DFT (r2SCAN) predicts that antipolar orthorhombic (Pbca) ZrO2 with Ge on 3.12% of the cation sites and Sn on 3.12% of the cation sites (stress-free, one quasi-random Zr30GeSnO64 cell) (remark: not checked against measurements) has a shortest edge of the pseudocubic cell of 5.040 Å, a middle edge of the pseudocubic cell of 5.088 Å and a longest edge of the pseudocubic cell of 5.251 Å. HSE06-D3(BJ)//r²SCAN+rVV10 gives the reaction Hf* + 4 F* + TMEDA(g) → Hf vacancy + HfF4(TMEDA)(g) (TMEDA = tetramethylethylenediamine) at a top Hf atom (originally bonded to 6 F; already out on the surface, 6.3 Å from its lattice site) on fluorinated m-HfO<sub>2</sub>(-111) with 18.3 F/nm² (rebuilt surface structure, A<sub>cell</sub> = 1.31 nm²) (remark: not checked against measurements; the surface has many rebuilt forms, and lower ones may exist; the surface is metastable, as it has a lower form) an overall reaction energy per atom removed of 0.54 eV. PBE0-D3(BJ)//ωB97X-D3(BJ) gives the electron-induced cleavage of a free Co(CF<sub>3</sub>)(CO)<sub>3</sub> molecule into neutral Co(CF<sub>3</sub>)(CO)<sub>2</sub>, the CO⁺ fragment ion and 2 outgoing electrons (remark: not checked against measurements; a ground state's spin is unsure) a thermochemical threshold energy at 0 K of 15.03 eV. TASK on r²SCAN geometries gives InAlP2 (P-4m2) with Si on 6.25% of the In sites (6.8×10²⁰ cm⁻³) (ordered alloy, periodic array of neutral dopants, at the undoped r2SCAN lattice, no spin-orbit coupling) (remark: not checked against measurements) an energy of the conduction valley at 0.21 of the way from Γ to Z relative to the band edge (undoped host) of 0.108 eV, a change on doping in the energy of the conduction valley at 0.21 of the way from Γ to Z relative to the band edge of 0.001 eV, an energy of the conduction valley at R relative to the band edge (undoped host) of 0.103 eV and a change on doping in the energy of the conduction valley at R relative to the band edge of -0.070 eV. r²SCAN with half a core hole gives an O atom (neighbours Ga at 1.84 Å (which has 4 O), Ga at 1.86 Å (4 O), In at 2.15 Å (5 O)) in amorphous In-Ga oxide (In:Ga = 1:5) (defect-free, quenched sample 6, 1 eV broadening, energy scale calibrated to ZnO's measured peak) (remark: such values missed their lab check; a learned potential made the glass) an onset of the O K-edge absorption (where the cross-section reaches 0.25 Mb) of 532.78 eV, a centroid of the O K-edge absorption (over 528 to 548 eV) of 538.94 eV, a peak energy of the O K-edge absorption (1st of 2 peaks) of 536.1 eV and a peak energy of the O K-edge absorption (2nd of 2 peaks) of 537.9 eV. DFT (r2SCAN) gives the (Sc<sub>Hf</sub>–Cu<sub>i</sub>) defect complex in monoclinic hafnium oxide in P2<sub>1</sub>/c, No. 14 (most favourable atomic arrangement for each defect charge) (remark: the supercell may bias an open shell's anisotropy; not checked against measurements) a slope of the formation energy with tensile biaxial strain in the (001) plane (charge +1, Fermi level at the valence band top) of -105 meV/% and a slope of the formation energy with tensile strain under uniaxial stress along [100] (charge +1, Fermi level at the valence band top) of -57 meV/%. HISS predicts that C on O's site with added H near the interface of amorphous HfO2 on amorphous In3GaZn2O8 (6.4 Å into the amorphous In3GaZn2O8 from interface 2) (remark: one site in one model; one charge is only metastable; the passivant doesn't stay bonded at the defect; includes a wider rearrangement of the stack; the same calculation in HSE06 missed its lab check) has a transition level above valence band of amorphous In3GaZn2O8 (+7/+6) of 4.42 eV and a transition level above valence band of amorphous In3GaZn2O8 (+5/+4) of 4.92 eV. PBEsol ΔSCF on r²SCAN+rVV10 geometries gives a W atom (in F5W; bonded to 5 F, and to O of the surface) of the adsorbed product of the step O-H* + WF6 → O-WF5* + HF on hydroxylated rutile SnO2(110), with 4.7 terminal OH and 4.7 bridging OH per nm² (coverage 0.78 per nm²) (remark: its lab check passed, but had no case like this; its calibration, in a metal, may not carry over; the product may have lower forms; less sure, as electrons probably drifted into a level that the hole pulls down; functionals disagree widely; less sure for a transition metal in a compound) a core-level W 4f7/2 binding energy (from the vacuum level of the adsorbate-free surface, calibrated to one measured line) of 41.88 eV. CCSD(T)//ωB97X-D3(BJ) gives gaseous MoCl(NCMe) (name: (acetonitrile)chloromolybdenum) (remark: not checked against measurements; a ground state's spin is unsure; the ion may have a lower form) an adiabatic electron affinity (the anion is rearranged) of 1.60 eV. r²SCAN+rVV10 predicts that a C atom (bonded to 3 H and C; one of 6 alike) of intact adsorbed 2,2,6,6-tetramethyl-3,5-heptanedione (enol) on bare Ru(0001) (coverage 0.63 per nm²) has a shortest bond length C-H of 1.09 Å, a longest bond length C-H of 1.12 Å, a bond length C-C of 1.53 Å and a height above the adsorbate-free surface's top heavy atom of 3.0 Å. r²SCAN on HSE06 geometries predicts that the (Ge<sub>Al</sub>–Hf<sub>Al</sub>) defect complex in sapphire (alumina) (charge +1, spin 1/2, about C3 symmetry, nucleus: Hf with 6 O at 2.03 to 2.06 Å, part of the defect, 2.78 Å from the atom with the most spin) (remark: this charge is never the stable one; the isotropic part lacks core polarization) has an isotropic ¹⁷⁷Hf hyperfine coupling a of -18.7 MHz and an axial ¹⁷⁷Hf hyperfine coupling b (A∥ = a + 2b) of 0.50 MHz. PW6B95-D3(BJ)//ωB97X-D3(BJ) predicts that the protolytic ligand exchange Rh(Me-amd)(CO)<sub>2</sub> + N<sub>2</sub>H<sub>4</sub> → Rh(NH<sub>2</sub>NH)(CO)<sub>2</sub> + HMe-amd in the gas phase (HMe-amd: N,N'-dimethylacetamidine, Me-amd: N,N'-dimethylacetamidinate) (remark: the same calculation in ωB97M-V missed its lab check on activation energies; the saddle lies below the separated products) has an activation enthalpy at 298 K (from separated reactants, singlet path) of -14.1 kJ/mol.